Computed values

Compound  Symmetry  Method  Energy of formation [eV/atom]
Sc4MgMn  F-43m  r²SCAN  0.0
LaYGa2O6  C2/c  r²SCAN  -3.0
CrMo5Te6  Pm  r2SCAN+rVV10  -0.2
AuTaSe  P2/m  r2SCAN+rVV10  -0.4
Bi2ZnZrO6  R3  r2SCAN+rVV10  -2.1
Sr2MgMn2P2O2  I4/mmm  r²SCAN  -1.9
SrCo2NbN3  Cmmm  r²SCAN  -0.7
SrZn2AsP  Pnma  r²SCAN  -0.8
Mn13Pd7Zn  Imm2  r²SCAN  -0.4
HfW2O6  P42/mnm  r²SCAN  -2.5
GdCu3O3  R-3c  r²SCAN  -1.6
Cu3Sb2  I4/mmm  r2SCAN+rVV10  0.0